DFT results

- single Se vacancy in suspended monolayer 2H-WSe2 subjected to 2% equibiaxial tension: rev-vdW-DF2 (remark: such values missed their lab check) trap level Et − Ev (0/-) 1.46 eV, trap depth Ec − Et (0/-) -0.09 eV, ε(0/-1) vs. vacuum -3.95 eV
- monoclinic ZrO2 (P2_1/c), (v_O + Cl_O) complex, lowest-energy configuration for each charge state: HSE06 (remark: its two charges lie on unlike sites or axes; not checked against measurements) trap level Et − Ev (2+/+) 4.13 eV, pressure coefficient of the (+2/+1) transition level relative to the valence band maximum 33 meV/GPa, shift per unit pressure of the (+2/+1) trap depth measured from the conduction band edge, EC − ET -37 meV/GPa
- ZnInGaO4 (R3m), Sr on In's site: DD-RSH-CAM (remark: a lower state may be missing; the carriers may be the host's own; a charge may not be stable; the host's gap may be too wide; this method missed its lab check) trap level Et − Ev (+/0) 0.61 eV, trap depth Ec − Et (+/0) 3.86 eV
- rhombohedral YOF (R-3m), Zr_Y: r2SCAN with HSE06 band edges (remark: less sure for a partly filled d or f shell; a charge may not be stable; the carriers may be the host's own; the host's gap may be too narrow; this method missed its lab check) trap level Et − Ev (2-/3-) 6.44 eV, trap depth Ec − Et (2-/3-) 0.20 eV
- Fe on Mo's site in free-standing monolayer 2H-MoTe2: rev-vdW-DF2 (remark: its spin or shape changed in this method; such values missed their lab check) trap level Et − Ev (2+/+) -0.48 eV, trap depth Ec − Et (2+/+) 1.59 eV, ε(+2/+1) vs. vacuum -5.56 eV, trap level Et − Ev (+/0) 0.24 eV, trap depth Ec − Et (+/0) 0.87 eV, ε(+1/0) vs. vacuum -4.84 eV
- Ge substitutional at the S site of freestanding single-layer 2H-WS2: HSE06 (remark: a charge is only barely stable; such values missed their lab check) trap level Et − Ev (+/0) 0.09 eV, trap depth Ec − Et (+/0) 2.27 eV, ε(+1/0) vs. vacuum -6.03 eV
- a vacancy of S beside a vacancy of S in the same plane in free-standing monolayer MoSSe (Janus 2H): rev-vdW-DF2 (remark: such values missed their lab check) trap level Et − Ev (-/2-) 2.27 eV, trap depth Ec − Et (-/2-) -0.65 eV, ε(-1/-2) vs. vacuum -3.60 eV
- alpha-quartz SiO2 (P3221), Hf on Si's site next to a vacancy of O, net spin 0 μB at charge +2 and 1 μB at charge +1, in a metastable form at charge +2: HISS (remark: one charge is never the lowest (negative U); this method missed its lab check) trap level Et − Ev (2+/+) 3.95 eV, trap depth Ec − Et (2+/+) 5.02 eV
- ZnO, v_Zn, total magnetization (μB): 1 for q = -1, 0 for q = -2: DD-r2SCAN trap level Et − Ev (-/2-) 1.61 eV, trap depth Ec − Et (-/2-) 1.74 eV
- rutile SnO2 (P4_2/mnm), Rh_Sn: DD-RSH-CAM (remark: less sure for a partly filled d or f shell; the host's gap may be too wide) trap level Et − Ev (+/0) 1.53 eV, trap depth Ec − Et (+/0) 2.61 eV, trap level Et − Ev (0/-) 2.82 eV, trap depth Ec − Et (0/-) 1.32 eV
- interstitial O in amorphous In-Ga oxide (In:Ga = 1:2), at a site where it rests at charge 0 as a peroxide ion, with O bonded to Ga at 1.83 Å, In at 2.26 Å, and O bonded to In at 2.14 Å, In at 2.45 Å: HSE06 (remark: a learned potential made the glass; not checked against measurements, and a related check on crystals missed; one site in one model; includes a lasting rearrangement of the glass) trap level Et − Ev (0/2-) 1.62 eV
- α-Al2O3, Rh_Al, lowest-energy configuration for each charge state: DD-r2SCAN (remark: not checked against measurements) trap level Et − Ev (+/0) 2.46 eV, pressure coefficient of the (+1/0) transition level relative to the valence band maximum 2 meV/GPa, shift per unit pressure of the (+1/0) trap depth measured from the conduction band edge, EC − ET 49 meV/GPa
- diamond cubic Si (Fd-3m), Pt on Si's site next to Sn on Si's site, net spin 0 μB at charge +2 and 1 μB at charge +1: HSE06 trap level Et − Ev (2+/+) 0.04 eV, trap depth Ec − Et (2+/+) 1.10 eV
- chlorine on the nitrogen site in freestanding monolayer h-BN: HSE06 (remark: such values missed their lab check) trap level Et − Ev (0/-) 5.41 eV, ε(0/-1) vs. vacuum -1.16 eV
- monoclinic Al7BN8 (Cm), Ti_Al, ordered alloy, Wyckoff position 4b, coordinated by 4 N at an average distance of 1.90 Å: r2SCAN with HSE06 band edges (remark: less sure for a partly filled d or f shell; the host's gap may be too narrow; this method missed its lab check) trap level Et − Ev (+/0) 3.40 eV, trap depth Ec − Et (+/0) 1.69 eV, trap level Et − Ev (0/-) 4.42 eV, trap depth Ec − Et (0/-) 0.67 eV
- tetragonal GeSi3 (P-4m2), Cu_Si, ordered alloy, Wyckoff position 2g with 2 Si and 2 Ge neighbors at an average distance of 2.38 Å: DD-RSH-CAM (remark: may be too deep; less sure for a partly filled d or f shell; a charge may not be stable; this method missed its lab check) trap level Et − Ev (-/2-) 0.84 eV, trap depth Ec − Et (-/2-) 0.05 eV
- zinc-blende SiGe, Pt_Si, ordered compound, not a random alloy, M_tot(q = 0) = 2 μB, M_tot(q = -1) = 1 μB: HSE06 (remark: the same atoms are lower as another defect; the spin is unsure) trap level Et − Ev (0/-) 0.66 eV, trap depth Ec − Et (0/-) 0.43 eV
- wurtzite GaN (P63mc), Ga on N's site, in its lowest form at each charge: r²SCAN (remark: not checked against measurements) trap level Et − Ev (0/-) 2.15 eV, pressure coefficient of the (0/-1) transition level relative to the valence band maximum 8 meV/GPa, shift per unit pressure of the (0/-1) trap depth measured from the conduction band edge, EC − ET 27 meV/GPa
- hexagonal CdS, C_i: DD-RSH-CAM (remark: a lower state may be missing; this method missed its lab check) trap level Et − Ev (4+/3+) 0.47 eV, trap depth Ec − Et (4+/3+) 2.34 eV, trap level Et − Ev (3+/+) 1.13 eV, trap depth Ec − Et (3+/+) 1.68 eV, trap level Et − Ev (+/0) 1.83 eV, trap depth Ec − Et (+/0) 0.98 eV
- rhombohedral TiZrPb2O6 (R3m), Mo_Zr: DD-RSH-CAM (remark: less sure for a partly filled d or f shell; a charge may not be stable) trap level Et − Ev (+/0) 2.61 eV, trap depth Ec − Et (+/0) 1.78 eV, trap level Et − Ev (0/-) 2.63 eV, trap depth Ec − Et (0/-) 1.76 eV
- cubic Y2O3 (Ia-3), F on O's site next to F on O's site, in its lowest form at each charge: DD-r2SCAN (remark: not checked against measurements) trap level Et − Ev (0/-) 5.98 eV, pressure coefficient of the (0/-1) transition level relative to the valence band maximum 31 meV/GPa, shift per unit pressure of the (0/-1) trap depth measured from the conduction band edge, EC − ET -1 meV/GPa
- InAl7N8 (Cm), Ta on In's site, an ordered alloy: G₀W₀@r2SCAN + r2SCAN relaxation energies (remark: spin-orbit coupling matters here, and is left out; less sure for a partly filled d or f shell; the host's gap may be too narrow; not converged with the cell's size; not checked against measurements) trap level Et − Ev (2+/+) 3.64 eV
- 3C-SiC, substitutional Er on the C site: G₀W₀@r2SCAN + r2SCAN relaxation energies (remark: a lower state may be missing; a charge may not be stable; a doubtful quasiparticle; not converged with the cell's size; not checked against measurements; 4f levels left out) trap level Et − Ev (2+/+) 1.90 eV
- anatase TiO2 (I4_1/amd), Bi_Ti, lowest-energy configuration for each charge state: DD-r2SCAN (remark: not checked against measurements) trap level Et − Ev (+/-) 2.89 eV, pressure coefficient of the (+1/-1) transition level relative to the valence band maximum 26 meV/GPa, shift per unit pressure of the (+1/-1) trap depth measured from the conduction band edge, EC − ET -28 meV/GPa
- interstitial O in non-crystalline In-Zn oxide of metal ratio In:Zn = 1:2, O_a–O_b peroxo species when q = 0, r(O_a–In) = 2.23, 2.32 Å, r(O_b–In) = 2.19, 2.29, 2.41 Å: r²SCAN (remark: a learned potential made the glass; not checked against measurements, and a related check on crystals missed; one site in one model) trap level Et − Ev (0/2-) 0.53 eV
- baddeleyite-type HfO2, Ag_i, lowest-energy configuration for each charge state: HSE06 (remark: not checked against measurements) trap level Et − Ev (2+/+) 1.51 eV, pressure coefficient of the (+2/+1) transition level relative to the valence band maximum -4 meV/GPa, shift per unit pressure of the (+2/+1) trap depth measured from the conduction band edge, EC − ET 4 meV/GPa
- Te_S in free-standing monolayer 1T-HfS2: r2SCAN+rVV10 + spin-orbit coupling (remark: such values missed their lab check) trap level Et − Ev (2+/0) -0.27 eV, trap depth Ec − Et (2+/0) 1.83 eV, ε(+2/0) vs. vacuum -6.91 eV
- P on S's site in free-standing monolayer WSSe (Janus 2H): HSE06 (remark: the carrier is lower when delocalised; such values missed their lab check) trap level Et − Ev (+/0) -0.34 eV, trap depth Ec − Et (+/0) 2.58 eV, ε(+1/0) vs. vacuum -6.16 eV
- beta-Ga2O3 (C2/m), Ca_Ga, Wyckoff position 4i, 6-fold coordinated by O, average bond length 2.00 Å: HSE06 (remark: a lower state may be missing; the host's gap may be too narrow; not checked against measurements) trap level Et − Ev (0/-) 0.73 eV, trap depth Ec − Et (0/-) 3.49 eV
- GaP, Mg_i: HSE06 (remark: a lower state may be missing; this method missed its lab check) trap level Et − Ev (2+/0) 1.78 eV, trap depth Ec − Et (2+/0) 0.48 eV
- Ni substitutional at the Se site of freestanding single-layer 2H-MoSe2: r2SCAN+rVV10 (remark: such values missed their lab check) trap level Et − Ev (+/0) -0.22 eV, trap depth Ec − Et (+/0) 1.79 eV, ε(+1/0) vs. vacuum -5.80 eV, trap level Et − Ev (0/-) 1.46 eV, trap depth Ec − Et (0/-) 0.11 eV, ε(0/-1) vs. vacuum -4.12 eV
- substitutional defect O_S in an unsupported GaS sheet one monolayer thick: r2SCAN+rVV10 (remark: such values missed their lab check) trap level Et − Ev (0/-) 3.04 eV, trap depth Ec − Et (0/-) -0.24 eV, ε(0/-1) vs. vacuum -3.45 eV